First-principles data

| crystal | case | theory | remark | thermodynamic threshold (T = 0 K) [eV] |
|---|---|---|---|---|
| reaction Os(OH)$_{3}$(g) + e⁻ → Os(OH)$_{2}$(g) + OH⁻(g) | - | B2GP-PLYP-D3(BJ)//ωB97X-D3(BJ) | not checked against measurements; includes a large, rough spin-orbit shift; a ground state's spin is unsure | 1.76 |
| BCl$_{2}$BCl⁻ formation by electron attachment to gas-phase B$_{2}$Cl$_{4}$ with loss of a neutral chlorine atom | parent molecule: diboron tetrachloride | B2GP-PLYP-D3(BJ)//ωB97X-D3(BJ) | not checked against measurements; a ground state's spin is unsure | 3.26 |